First-principles data

A native Ga interstitial adjacent to Ga-site B in wurtzite GaN (charge 0, spin 1/2, about Cs symmetry, nucleus: N with 4 Ga at 1.91 to 1.98 Å, 2.66 Å from the atom with the most spin, mean of 2 alike) was studied in HSE06, where its ¹⁴N Fermi contact hyperfine constant equals 3.26 MHz, its ¹⁴N anisotropic hyperfine constant b (A∥ = a + 2b) equals 0.57 MHz, its ¹⁴N NQCC equals -0.97 MHz, its EFG asymmetry (Vxx − Vyy)/Vzz equals 0.55, its ∫(ρ↑ − ρ↓) dV over the atom's Voronoi cell equals 0.010 electrons and its integrated s spin density inside the atomic PAW sphere equals 0.001 electrons.
Within r2SCAN on HSE06 geometries, N-site O adjacent to B-site C in cubic BN (charge +1, spin 1/2, about C3v symmetry, nucleus: N with 1 C at 1.44 Å and 3 B at 1.58 to 1.60 Å, 1.44 Å from the atom with the most spin, mean of 3 alike) (remark: in a test radical the isotropic part was over 25% off the all-electron value) is found to have a ¹⁴N Fermi contact hyperfine constant of -3.28 MHz and a ¹⁴N anisotropic hyperfine constant b (A∥ = a + 2b) of 1.94 MHz.
Within PBEsol on HSE06 geometries, Pd on Si's site in β-Si3N4 (space group P63/m) (charge 0, spin 1, about C1 symmetry, nucleus: N with 2 Si at 1.71 to 1.72 Å and 1 Pd at 1.88 Å, 1.88 Å from the atom with the most spin) (remark: the ground state is unsure) is found to have a ¹⁴N Fermi contact hyperfine constant of 5.62 MHz, a ¹⁴N anisotropic hyperfine constant b (A∥ = a + 2b) of 5.49 MHz, a ¹⁴N NQCC of 2.07 MHz and a ∫(ρ↑ − ρ↓) dV over the atom's Voronoi cell of 0.298 electrons.
Within HSE06, Be on Al's site next to Mg on Al's site in wurtzite AlN (space group P63mc) (charge -1, spin 1/2, about Cs symmetry, nucleus: N with 1 Be at 1.83 Å, 2 Al at 1.90 Å and 1 Mg at 2.20 Å, with the most spin) is found to have a ¹⁴N Fermi contact hyperfine constant of 19.5 MHz, a ¹⁴N anisotropic hyperfine constant b (A∥ = a + 2b) of 31.8 MHz, a ¹⁴N NQCC of 5.37 MHz, an EFG asymmetry (Vxx − Vyy)/Vzz of 0.01, a ∫(ρ↑ − ρ↓) dV over the atom's Voronoi cell of 0.678 electrons and an integrated s spin density inside the atomic PAW sphere of 0.016 electrons.